Computed values

## GaN(10-10), with one F on each top Ga and one H on each top N, after adsorbing 6.1 HF per nm², 0.99 nm² cell
r2SCAN+rVV10 results
remark: a rebuilt layer, which a real surface needn't reach
change in the vacuum level from the unmodified surface, with potentials aligned deep in the slab: 0.72 eV